Q: What does PBEsol on HSE06 geometries give for Te on Si's site next to a vacancy of Si in diamond cubic Si (space group Fd-3m) (charge +1, spin 1/2, about Cs symmetry, nucleus: Si with 3 Si at 2.35 to 2.48 Å, 3.7 Å from the atom with the most spin, mean of 2 alike)?
A: The net spin on the atom (in its Voronoi cell) is 0.032 electrons.